Calculated properties

## Al (Fm-3m, No. 225), under uniaxial tension along [111], all other stress components relaxed
DFT-PBEsol results
remark: past the first instability in r2SCAN
σ_true (tension, ε = 17.5%): 10.3 GPa
σ_true (tension, ε = 20%): 10.9 GPa
σ_true (tension, ε = 22.5%): 11.3 GPa
σ_true (tension, ε = 25%): 11.6 GPa
σ_true (tension, ε = 27.5%): 11.8 GPa
σ_true (tension, ε = 30%): 11.8 GPa

## gaseous OsCp2, name: bis(cyclopentadienyl)osmium
B2GP-PLYP-D3(BJ)//ωB97X-D3(BJ) results
ionisation energy (vertical): 7.13 eV

## CaZn2Ge2 (I4/mmm), r2SCAN structure
PBEsol + Boltzmann transport with a constant mean free path results
remark: the same calculation in r2SCAN missed its lab check; a component's sign depends on the scattering that is assumed
ordinary R_H at 295 K (H ∥ a, low-field limit, negative if electron-like): 0.741 ×10⁻¹⁰ m³/C
initial slope dρ_H/dB of the ordinary Hall resistivity at 295 K for B ∥ c (negative if electron-like): -3.29 ×10⁻¹⁰ m³/C
295 K ordinary Hall coeff. (low field, avg. over directions, − for electrons, + for holes): -0.604 ×10⁻¹⁰ m³/C

## C at the Σ3 CSL twist boundary on the (110) plane of bcc Mo, interstitial, 2.37 solute atoms/nm²
r2SCAN + Landauer transport results
remark: this method missed its lab check on pure metals' clean boundaries; may not be converged
ΔRA relative to the clean boundary: 0.111 fΩ m²
specific resistance: 0.871 fΩ m²
average electron reflection coefficient: 50.2 %
Landauer conductance per unit area: 0.5762 ×10¹⁵ S/m²

## low-density amorphous InGaZnO4 (4.75 g/cm³), O atom (bonded to 2 In and 1 Zn; 1.80 Å from the defect) at interstitial H (charge -1; as a hydroxyl; nearest metals Ga at 2.5 Å, Zn at 2.7 Å, In at 2.8 Å, In at 3.1 Å and In at 3.1 Å)
DFT-r2SCAN results
remark: such values missed their lab check; a learned potential made the glass; metals trap two of the electrons, and in HSE06 such forms are almost never as stable as charge +1; includes a lasting rearrangement of the glass
oxygen-17 quadrupolar coupling C_Q: 3.88 MHz
EFG asymmetry parameter η: 0.41

## SiO2 (amorphous, OH surface density 4.1/nm²), etch step (*O)2Si(OH)2 + H3PO4(g) → (*O)Si(OH)2(OPO(OH)2) + *OH (H3PO4 breaking the Si-O back bond; once the site has reacted with 1 H2O), reaction site: Si, initial bonds to O: 1.61, 1.63, 1.63 and 1.63 Å, bond broken: 1.63 Å, cell area: 1.45 nm²
r2SCAN+rVV10 results
remark: one patch of a glass that a learned potential made; one site of one small amorphous model; the surface is metastable, as it has a lower form; charges from the smooth valence density
partial charge (Bader) on the reacting silicon at the transition state: 3.25 e
partial charge (Bader) on the reacting hydrogen at the transition state: 0.68 e

## hydroxylated ZrO2(-111) in the monoclinic phase, with 4.5 bridging OH/nm², reaction C2H3O2* + H2O → AcOH + OH* at a full inhibitor layer of acetic acid (bound by AcOH + OH* → C2H3O2* + H2O; 4.5 per nm²), 1.33 nm² slab cell, gas phase at 10 Pa
transition-state theory on ωB97M-V//r2SCAN+rVV10 results
remark: r2SCAN+rVV10 missed its lab check on layers' densities and losses; a higher saddle may lie on the way; the saddle may be that of another motion
activation energy for reaction out of the adsorbed state from the Arrhenius equation at 250 °C: 1.44 eV
log10 k_fwd (k_fwd in s⁻¹, adsorbed reactant) at 250 °C: -1.1
log10 of the reverse rate constant in s⁻¹ at 250 °C: 11.7
log10 of the reaction probability at 250 °C: -9.6

## monoclinic HfO2, Bi_{Hf}, charge -1, atom: Bi with 7 O at 2.17 to 2.49 Å, part of the defect
DFT-r2SCAN results
ground-state Bader charge of Bi: 2.03 e

## gaseous MeSO3H, name: methanesulfonic acid
binary-encounter-Bethe (BEB) theory on Hartree-Fock orbitals with an ωB97M-V threshold results
remark: not checked against measurements
total electron ionization cross section at 12 eV: 0.0157 Å²
total electron ionization cross section at 15 eV: 0.331 Å²
total electron ionization cross section at 20 eV: 1.66 Å²
total electron ionization cross section at 30 eV: 4.58 Å²
total electron ionization cross section at 50 eV: 7.61 Å²
total electron ionization cross section at 70 eV: 8.71 Å²

## fluorinated rutile SnO2(110), with 9.3 F per nm², reaction Sn* + 4 F* + 2 HCl(g) → Sn vacancy + SnF2Cl2(g) + 2 HF(g) at a top Sn atom (originally bonded to 5 O and 1 F), 1.29 nm² cell
ωB97M-V//r2SCAN+rVV10 results
remark: r2SCAN+rVV10 missed its lab check on which materials etch; sensitive to the slab's thickness
overall reaction energy per removed atom: 5.14 eV

## Si, (Ge_{Si} + Si_{i}) complex, charge +1, spin 1/2, about Cs symmetry, nucleus: Si with 3 Si at 2.37 to 2.39 Å and 1 Ge at 2.42 Å, 2.8 Å from the atom with the most spin
DD-PBE0 on HSE06 geometries results
remark: this charge is never the stable one; the isotropic part lacks core polarization
²⁹Si isotropic hyperfine coupling constant: -88.8 MHz
A_dip(²⁹Si) (A∥ = A_iso + 2A_dip): 0.26 MHz

## SrTiO3 (perovskite, 4 f.u. cell, 1 Ba in place of Sr), (111) film at 0% biaxial strain, space group Pm, pseudocubic axes a ≤ b ≤ c, single domain at 0 K and fixed strain
r2SCAN+rVV10 with PBEsol's Born charges and ε∞ results
remark: this method missed its lab check; for one orientation of the dopants; seems to include a switch that may be irreversible; the cell is polar, so this may be a frozen ferroelectric's response; r2SCAN+rVV10 missed a lab check of how strain shifts anatase's soft mode; omits the quantum motion that keeps real SrTiO3 non-polar
polarisation response to a 1 MV/cm field normal to the film, in the more polarisable sense: 40.90 μC/cm²
dielectric energy storage density under 1 MV/cm perpendicular to the film for the softer field sign: 4.29 J/cm³

## otherwise clean, 2×1-reconstructed (001) face of silicon with rebonded steps of type SB, reaction CH3* + H* → CH4(g) (recombinative desorption) at the two atoms of the upper terrace's last dimer (Ge-CH3 and Ge-H), 4.73 nm² supercell
RPBE//r2SCAN+rVV10 results
remark: r2SCAN+rVV10 missed its lab check on barriers; a higher saddle may lie on the way; other bonds change too; the steps were kept buckled, though a level form with spins is lower in some methods; the surface rearranged as it relaxed
barrier height: 2.01 eV

## AlH3Cl(a) + Cu(a) → AlH2Cl(a) + CuH(a) on θ-CuAl2(001) (Al-terminated)
rev-vdW-DF2 results
remark: this method missed its lab check; the surface itself rearranges; the saddle has no imaginary mode on a rigid slab
E_TS − E_IS, with the reactants adsorbed separately as the initial state: 0.26 eV

## AlMe2Cl adsorbed on TiN(111), with a full layer of F in the places of the next N, molecularly adsorbed at 1.08 per nm²
rev-vdW-DF2 results
remark: not checked against measurements; an idealized termination
E(adsorbate/surface) − E(surface) − ½E([AlMe2Cl]2): 0.21 eV

## the gas-phase ion-pair formation e⁻ + TaO(OH) → Ta(OH)⁺ + O⁻ + e⁻
PBE0-D3(BJ)//ωB97X-D3(BJ) results
remark: not checked against measurements; a ground state's spin is unsure
thermodynamic energy threshold E_thr at 0 K: 13.39 eV

## gas-phase dissociation MoCpH(CO)3⁺ → MoCp(CO)3 + H⁺
ωB97M-V//ωB97X-D3(BJ) results
remark: not checked against measurements
fragmentation energy at 0 K: 8.87 eV

## H2O adsorbed on Sc/Si-terminated ScSi(010) (axes c < a < b)
detailed balance with unit sticking on r2SCAN+rVV10//rev-vdW-DF2 results
remark: the same calculation in rev-vdW-DF2 missed its lab check on binding energies
log10 k_des (s⁻¹) at 200 °C: 5.7
log10 k_des (s⁻¹) at 300 °C: 7.3
log10 k_des (s⁻¹) at 400 °C: 8.3

## the reaction MoOCl2* → MoCl2* + O* on Si-terminated Mo3Si(110)
optB88-vdW//rev-vdW-DF2 results
remark: this method puts whole depositions too far uphill
reaction energy with each species adsorbed separately: 0.08 eV

## clean C54-TiSi2(001), reaction Hf(NMe2)4 → Hf(NMe2)3* + NMe2* (Hf(NMe2)4 = tetrakis(dimethylamido)hafnium) at a full inhibitor layer of aniline (bound by aniline → C6H6N* + H*; 4.5 per nm²), 1.57 nm² slab cell, gas phase at 10 Pa
transition-state theory on rev-vdW-DF2//r2SCAN+rVV10 results
remark: not checked against measurements; from a constrained structure, not a true saddle; other bonds change too; the slab has a lower form; with estimated vibrations
log10 k_fwd (k_fwd in s⁻¹, adsorbed reactant) at 250 °C: -39.3

## bixbyite In2O3 (Ia-3, No. 206), (C_{O} + V_{O}) complex, charge +1, spin 1/2, about C1 symmetry, nucleus: In with 4 O at 2.06 to 2.30 Å and 1 C at 2.12 Å, 2.12 Å from the atom with the most spin
PBEsol on HSE06 geometries results
remark: this charge is never the stable one
e²Qq/h of ¹¹⁵In: -308 MHz
spin density integrated over the atom's Voronoi cell: -0.003 electrons

## the gas-phase dissociative electron attachment e⁻ + HfCl(NMe2)2 → HfCl(NMe2) + NMe2⁻
ωB97M-V//ωB97X-D3(BJ) results
remark: not checked against measurements; the spin-orbit correction may lower a closed shell slightly too much
thermodynamic energy threshold E_thr at 0 K: 3.32 eV

## metal–insulator–metal stack of o-Hf0.5Zr0.5O2 and two W(001) contacts, enriched in oxygen by 6.0 atoms per nm², O atom (bonded to 1 W at 2.02 Å and 2 Hf at 2.11 to 2.32 Å; 1.7 Å into the orthorhombic Hf0.5Zr0.5O2 from the electrode's outer plane that the polarization points away from) in a stack
PBEsol ΔSCF on r2SCAN geometries results
remark: atoms' shifts narrowly missed their lab check; one small model of the interface; the stack has a lower, rebuilt form; the shift's zero is unsure by a few tenths of an eV
O 1s core-level shift relative to the mean binding energy in orthorhombic Hf0.5Zr0.5O2 3 to 5.5 Å from the metal: -0.59 eV
initial-state part of the O 1s shift (relative to the mean line 3 to 5.5 Å from the metal in the orthorhombic Hf0.5Zr0.5O2): 0.03 eV
final-state (screening) part of the O 1s shift (relative to the mean line 3 to 5.5 Å from the metal in the orthorhombic Hf0.5Zr0.5O2): -0.62 eV

## In-Ga-Zn oxide (amorphous, 5:1:6 metal atomic ratio), In atom (bonded to 6 O at 2.12 to 2.36 Å), quenched structure 4, no defects
HSE06 on r2SCAN geometries results
remark: such values missed their lab check, which had only other elements; a learned potential made the glass; the sign means little, as η is near 1
¹¹⁵In quadrupolar coupling constant C_Q: 183 MHz